Calculated properties

K3AsS4 [Pnma] | r2SCAN+rVV10 | volume per atom 27.5 Å^3/atom
FeCoNiIr [Pmmm] | r²SCAN | N(EF) 0.81 per eV per atom
Cu2AgAu2Al2 [C2/m] | r²SCAN | shear elastic modulus 36.0 GPa | Young's modulus 98.9 GPa | Poisson's coefficient ν 0.37 | mass density 10.9 g/cc | modulus of hydrostatic compression 128 GPa | universal anisotropic index 3.1
Cs2GeW3O12 [C2] | HSE06 | calculated direct gap Eg^dir 4.21 eV | calculated electronic band gap Eg with SOC included 4.11 eV | calculated direct band gap with SOC 4.19 eV
BaEu2PdO5 [P4/mbm] | r²SCAN | palladium 4d occupation number per atom 8.5 | occupied Pd 4d band centre relative to the VBM -2.58 eV | oxygen 2p occupation number per atom 4.9 | occupied O 2p band centre relative to the VBM -2.62 eV
Ba2YAlTe5 [Cmc2_1] | r2SCAN+rVV10 | electron effective mass along the a axis 0.21 m_e | conduction-band effective mass along c 0.81 m_e | electron effective mass along b 1.8 m_e
LaIr2AlB [Cmcm] | r²SCAN | average atomic basin volume of lanthanum from Bader analysis 20.0 Å³ | average atomic basin volume of iridium from Bader analysis 25.3 Å³ | average atomic basin volume of aluminum from Bader analysis 6.3 Å³ | average atomic basin volume of boron from Bader analysis 9.5 Å³
NaTlCl3 [R3] | r2SCAN+rVV10 | hole effective mass in the ab plane 4.4 m_e | hole eff. mass (c direction) 2.5 m_e